First-principles data

r2SCAN, calibrated predicts that Fe2VSi (Fm-3m) (element: Fe) has a ⁵⁷Fe Mössbauer isomer shift δ of 0.09 mm/s. r2SCAN, calibrated predicts that Fe3Si (Fm-3m) (element: Fe) has a ⁵⁷Fe Mössbauer isomer shift δ of 0.17 mm/s.